{"formula": "TiTaAl6", "sg": "Cmmm, no. 65", "xc": "PET-OMAD-S (machine-learned potential)", "Hill-averaged shear modulus GH [GPa]": 87.75, "isotropic Young's modulus in the Voigt–Reuss–Hill (VRH) scheme [GPa]": 209.1, "νH": 0.192, "polycrystalline longitudinal sound velocity [km/s]": 6.648, "polycrystalline shear wave velocity [km/s]": 4.106, "θD from the mean sound velocity [K]": 539.8}